Ga1 In1 P1 Sb1 (No. 8), Al_In defect (next to 1 P and 3 Sb), 1 in 9
functional: DFT-LDA
remark: doubtful: it includes the strain energy of another functional's geometry
substitution energy: -0.46 eV

Cu1 In3 Ir2 Mg3 (No. 189)
functional: PET-MAD-S 1.6 (machine-learned potential)
bulk modulus B0: 95 GPa

Ba5InAl5 (P-6m2), neutral C interstitial, 33-atom cell
functional: r2SCAN+SOC
mean density of states in a window of roughly ±0.4 eV centred on EF: 0.611 states/eV per atom

In1 Po1 Rb1(001) surface (No. 63), 13.8 Å film
functional: GGA-PBEsol
calculated direct band gap: 0.683 eV